crystal  space group  system  experiment  theory  remark  result
ZrO₂  P4₂/nmc, tetragonal  -  ZrO2 (phase not stated): formation enthalpy = -1101 kJ/mol (298 K)  optB88-vdW  -  ΔH_f -3.80 eV per atom
CdFeTe₂  P4̄m2, tetragonal  +1% biaxial strain in the (001) plane  -  DFT (PBEsol)  doubtful  DOS within ~0.4 eV of E_F 0.725 states/eV per atom
YPtBi  F4̄3m, cubic  +2% uniaxial strain along [111]  -  r2SCAN meta-GGA  without LO-TO splitting  ω_max(Γ) 161 cm^-1
Ti₃NiSi₈  Pm3̄m, cubic  on the lattice of Co3NiSi8  -  DFT-LDA  -  DOS within ~0.4 eV of E_F 0.575 states/eV per atom
FeZn₃C₄  Immm, orthorhombic  -  -  DFT (PBEsol)  -  atomic volume 9.8 Å^3/atom
SnSi₂CGe₂  P3m1, trigonal  -  -  rev-vdW-DF2  -  cell length a 3.214 Å; cell length c 12.35 Å; ρ 4.994 g cm⁻³; avg. NN distance r_NN 2.242 Å; minimum first-shell distance around Si 1.908 Å; longest Si bond length in the first coordination shell 2.446 Å
In2O  Pn-3m  -  -  r2SCAN meta-GGA  -  atomic volume 21.2 Å^3/atom
W₄MoN₅  P6̄m2, hexagonal  +1% biaxial strain in the (0001) plane  -  SevenNet-0 (machine-learned potential)  -  elastic strain energy 4.524 meV/atom; average in-plane stress (tensile positive) 6.763 GPa
CuAu-ordered InGaP2  P-4m2  +1.5% uniaxial strain along [110], other dimensions held  InGaP2 (phase not stated): band gap = 1.83 eV (p-type)  HSE06@PBE  -  calculated energy gap 1.62 eV
Zn₃SeTe₂  P3m1, trigonal  -1% biaxial strain in the (0001) plane  -  HSE06@PBE  -  calculated energy gap 1.46 eV
CaMgAsCl  Pmm2, orthorhombic  -  -  DFT (PBEsol)  -  atomic volume 23.6 Å^3/atom
InAl₃O₆  R32, rhombohedral  R3 order with 38% unlike pairs  -  DFT (PBE)  -  electron effective mass m* 0.34 m0